We ran LAK on r2SCAN geometries on an O atom (bonded to 1 Ga and 2 Zn; 2.65 Å from the defect) at an O vacancy holding two H (charge +2; as one H on metal and a hydroxyl; the missing O was bonded to 1 In and 3 Zn; nearest metals Zn at 1.9 Å, In at 1.9 Å, Zn at 2.0 Å, Zn at 3.1 Å and Zn at 3.2 Å) in reduced-density amorphous InGaZnO4 (ρ = 4.75 g cm⁻³) (remark: such values missed their lab check; a learned potential made the glass) and found that its C_Q (e²qQ/h) of ¹⁷O is 4.55 MHz.